When In substituting for Sn in Ca2Pd4SnSi3 (P-4m2) (1 in 4) is calculated with BLYP (remark: doubtful: it includes the strain energy of another functional's geometry), the substitution energy E_sub is -0.19 eV.

When CsRb3TeSSe4 (Cm) is calculated with GGA-PBEsol, the CBM effective mass is 0.51 m_e.